First-principles data

Ba2ZrTiO6 (P4/mmm) by DFT-PBEsol -> formation energy -3.33 eV per atom
pyrite-type palladium diantimonide by PET-OMat-S (machine-learned potential) -> formation energy -0.33 eV per atom
Ga4Sc3AlO12 (P1, triclinic) by MACE-MPA-0 (machine-learned potential) -> formation energy -2.74 eV per atom
FeIn2S4 (Fd-3m) by DFT-PBEsol (remark: doubtful: it includes the strain energy of another functional's geometry) -> formation energy -0.47 eV per atom
InAlNSb (R3m, rhombohedral) by DFT-PBE -> formation energy -0.05 eV per atom
Ir2MoWO10 (Cm, monoclinic) by DFT (LDA) -> formation energy -1.73 eV per atom
GaB2N2As (Cm, monoclinic) by DFT-PBE (remark: doubtful: it includes the strain energy of another functional's geometry) -> formation energy -0.09 eV per atom
SnGeF4 (P21, monoclinic) by PET-MAD-S 1.6 (machine-learned potential) (remark: doubtful: it includes the strain energy of another functional's geometry) -> formation energy -2.29 eV per atom
calcium carbide-I (I4/mmm, tetragonal) by DFT-PBEsol -> formation energy 0.07 eV per atom [measured: formation enthalpy -62 kJ/mol (tetragonal)]
zinc-blende SiGe by SevenNet-l3i5 (machine-learned potential) -> formation energy 0.02 eV per atom
Sc3Al2InN6 (Cm, monoclinic) by DFT-PBEsol -> formation energy -1.36 eV per atom
La2Al3Ru (R-3m, rhombohedral) by DFT-PBE -> formation energy -0.47 eV per atom
Hf2ZrSe6 (C2/m, monoclinic), atomically thin sheet, 1 layer thick by rev-vdW-DF2 -> formation energy -1.30 eV per atom
ScGaN2 (P3m1) by DFT-PBE -> formation energy -1.00 eV per atom
lithium nitride hydride (Li4NH) (I41/a, tetragonal) by LAK (remark: doubtful: it includes the strain energy of another functional's geometry) -> formation energy -0.47 eV per atom
W3S4Se2 (Cm, monoclinic) by PET-OMAD-S+D3(BJ) (machine-learned potential) -> formation energy -0.87 eV per atom